Simulation summary

PdGa₅ [P6̄2m] by HSE => lowest optical-branch frequency at the BZ center (negative for an imaginary mode) 33.07 cm-1
Ba₃Sc₂Cu₂O₅S₂ [I4/mmm] by r²SCAN => lowest optical-branch frequency at the BZ center (negative for an imaginary mode) 43.62 cm-1